Calculated properties

Crystal, System, Theory, Remark, Quadrupole coupling C_Q of ¹⁷O [MHz], Field-gradient asymmetry η
amorphous InGaZnO4 (a-InGaZnO4), "O atom (bonded to 2 In, 1 Ga and 1 Zn; 2.95 Å from the defect) at interstitial H (charge -1; as H on metal; nearest metals Zn at 1.6 Å, Zn at 1.8 Å, Ga at 2.6 Å, Zn at 2.7 Å and In at 3.2 Å)", r²SCAN, such values missed their lab check; a learned potential made the glass; usually not the lowest form at this charge, 1.94, 0.85